trigonal silver nickel aluminum fluoride (AgNiAlF6) (P-31c); r2SCAN+U; mean Bader basin volume (Ag) 20.4 Å³; mean Bader basin volume (Ni) 9.1 Å³; mean Bader basin volume (Al) 3.0 Å³; mean Bader basin volume (F) 14.0 Å³
tetragonal TiPt9Zn2 intermetallic (P4/mmm); r²SCAN; mean Bader basin volume (Ti) 8.6 Å³; mean Bader basin volume (Pt) 16.6 Å³; mean Bader basin volume (Zn) 9.9 Å³
tetragonal SrB2S4 (I4/m); r²SCAN; mean Bader basin volume (Sr) 20.6 Å³; mean Bader basin volume (B) 3.7 Å³; mean Bader basin volume (S) 27.3 Å³
Ca4Ag3Sn (Pmm2); r²SCAN; mean Bader basin volume (Ca) 16.2 Å³; mean Bader basin volume (Ag) 37.4 Å³; mean Bader basin volume (Sn) 43.2 Å³
tetragonal IrPdIn2 intermetallic (P4/mmm); r²SCAN; mean Bader basin volume (Ir) 20.1 Å³; mean Bader basin volume (Pd) 18.3 Å³; mean Bader basin volume (In) 15.0 Å³
Co4Ga3Al (P4/mmm); r²SCAN; mean Bader basin volume (Co) 13.3 Å³; mean Bader basin volume (Ga) 11.4 Å³; mean Bader basin volume (Al) 5.1 Å³
tetragonal Ca2Ag3GaSn4 intermetallic (P-4m2); r²SCAN; mean Bader basin volume (Ca) 16.1 Å³; mean Bader basin volume (Ag) 24.8 Å³; mean Bader basin volume (Ga) 21.1 Å³; mean Bader basin volume (Sn) 28.6 Å³
triclinic C12H10Cl2N6O8 (P-1); r2SCAN+rVV10; mean Bader basin volume (C) 9.6 Å³; mean Bader basin volume (H) 4.8 Å³; mean Bader basin volume (O) 16.5 Å³; mean Bader basin volume (N) 13.3 Å³; mean Bader basin volume (Cl) 5.5 Å³
orthorhombic Cu5Au intermetallic (Cmmm); r²SCAN; mean Bader basin volume (Cu) 11.4 Å³; mean Bader basin volume (Au) 18.0 Å³
triclinic Zn2Mn(PO4)2 (P-1); r2SCAN+U; mean Bader basin volume (Zn) 9.7 Å³; mean Bader basin volume (Mn) 11.8 Å³; mean Bader basin volume (P) 2.7 Å³; mean Bader basin volume (O) 14.0 Å³
tetragonal Ti2Ni intermetallic (I4/mcm); r²SCAN; mean Bader basin volume (Ti) 13.4 Å³; mean Bader basin volume (Ni) 18.1 Å³
TaW2MoB4 (Pmm2); r²SCAN; mean Bader basin volume (Ta) 11.8 Å³; mean Bader basin volume (W) 13.4 Å³; mean Bader basin volume (Mo) 12.4 Å³; mean Bader basin volume (B) 8.3 Å³
cubic ruthenium chromium antimonide (Ru2CrSb) (Fm-3m); r²SCAN; mean Bader basin volume (Ru) 16.7 Å³; mean Bader basin volume (Cr) 10.1 Å³; mean Bader basin volume (Sb) 16.2 Å³
tetragonal Ba3InSe4Br (I4/mcm); r2SCAN+rVV10; mean Bader basin volume (Ba) 27.1 Å³; mean Bader basin volume (In) 19.2 Å³; mean Bader basin volume (Se) 36.7 Å³; mean Bader basin volume (Br) 33.9 Å³
orthorhombic Na2AuBi intermetallic (Cmcm); r2SCAN+rVV10; mean Bader basin volume (Na) 10.6 Å³; mean Bader basin volume (Au) 34.5 Å³; mean Bader basin volume (Bi) 48.3 Å³
monoclinic manganese antimonide (Mn4Sb3) (C2/m); r²SCAN; mean Bader basin volume (Mn) 14.1 Å³; mean Bader basin volume (Sb) 29.7 Å³
monoclinic C4H8N2O3 (P21); r2SCAN+rVV10; mean Bader basin volume (C) 6.1 Å³; mean Bader basin volume (H) 3.7 Å³; mean Bader basin volume (O) 16.7 Å³; mean Bader basin volume (N) 14.0 Å³
monoclinic Y6SnAs2Te3 (C2/m); r2SCAN+rVV10; mean Bader basin volume (Y) 16.6 Å³; mean Bader basin volume (Sn) 40.3 Å³; mean Bader basin volume (As) 34.9 Å³; mean Bader basin volume (Te) 40.8 Å³
cubic magnesium iridium silicide (Mg3Ir3Si8) (F-43m); r²SCAN; mean Bader basin volume (Mg) 7.1 Å³; mean Bader basin volume (Ir) 25.9 Å³; mean Bader basin volume (Si) 15.6 Å³
orthorhombic Sc3Mg2Rh intermetallic (Cmmm); r²SCAN; mean Bader basin volume (Sc) 14.5 Å³; mean Bader basin volume (Mg) 21.4 Å³; mean Bader basin volume (Rh) 38.3 Å³
orthorhombic yttrium iron germanide (YFeGe3) (Cmcm); r²SCAN; mean Bader basin volume (Y) 15.5 Å³; mean Bader basin volume (Fe) 12.3 Å³; mean Bader basin volume (Ge) 20.5 Å³
hexagonal MgAuIn intermetallic (P-62m); r²SCAN; mean Bader basin volume (Mg) 6.5 Å³; mean Bader basin volume (Au) 31.4 Å³; mean Bader basin volume (In) 23.4 Å³
NaGaH3BP2O10 (C2/c); r²SCAN; mean Bader basin volume (Na) 8.6 Å³; mean Bader basin volume (Ga) 6.7 Å³; mean Bader basin volume (H) 1.6 Å³; mean Bader basin volume (B) 1.1 Å³; mean Bader basin volume (P) 2.7 Å³; mean Bader basin volume (O) 14.5 Å³
alpha-C2H2O4; r2SCAN+rVV10; mean Bader basin volume (C) 4.2 Å³; mean Bader basin volume (H) 1.4 Å³; mean Bader basin volume (O) 15.2 Å³